Computed values

HSEsol run on ordered Sb2Se1.5Te1.5 (Immm), (100) slab, d_slab = 8.5 Å (remark: doubtful: it includes the strain energy of another functional's geometry) finished: surface energy = 0.27 J m-2
r²SCAN+SOC run on Hf6Zr2Mn (P-62m), Ta-for-Zr substitution (Ta_{Zr}), 1 of 6 replaced finished: DOS within ~0.4 eV of EF = 1.065 states/eV per atom
DFT (PBEsol) run on TaFe (Pm-3m) finished: volume per atom = 13.9 Å³/atom
HSE12s run on Y4ScCu5 (P4/mmm), (101) slab, d_slab = 13.3 Å (remark: doubtful: it includes the strain energy of another functional's geometry) finished: surface energy = 1.42 J m-2
DFT (PBEsol) run on Pd7Ag6 (R-3m) finished: C44 = 16.56 GPa, Poisson's ratio (Voigt–Reuss–Hill average) = 0.394, polycrystalline longitudinal sound velocity = 4.172 km s⁻¹, transverse sound velocity vt of the polycrystalline aggregate = 1.745 km s⁻¹, θD from the mean sound velocity = 232.4 K
HSE06 hybrid DFT run on Sn4Ge3Si3 (Cm), Pb substituting for Ge (site 1 of 3), 1 in 9 (remark: doubtful: the average over energy may be far from the value at the Fermi level itself, and can even change the other way) finished: DOS within ~0.4 eV of EF = 0.087 states/eV per atom
HSE06 hybrid DFT run on Pt2In3 (P-3m1), Ta-for-In substitution (Ta_{In}) (6-fold site), 1 of 18 replaced (remark: doubtful: it includes the strain energy of another functional's geometry) finished: energy of substitution = 1.12 eV
BEEF-vdW run on YAlCO (P6_3mc), (11-20) slab, d_slab = 8.6 Å finished: electron affinity (EA) = 2.45 eV
r2SCAN meta-GGA run on BaBi2O6 (Fddd), (010) slab, d_slab = 8.1 Å finished: E_vac − E_VBM = 6.66 eV
MS1 run on NbCo4Al5 (P4/mmm), (110) slab, d_slab = 8.0 Å finished: theoretical band-gap energy = 0.00 eV
DFT-LDA run on MoIn2SbO8 (Cmmm), neutral O vacancy (next to 2 In and 1 Sb), 24-atom cell (remark: not the ground state; doubtful) finished: total spin magnetic moment of the cell = 0.103 μB, max. atomic spin moment ms = 0.052 μB
r2SCAN meta-GGA run on Cu2SiTe3 (Imm2), (100) slab, d_slab = 8.4 Å finished: DOS within ~0.2 eV of EF = 0.160 states/eV per atom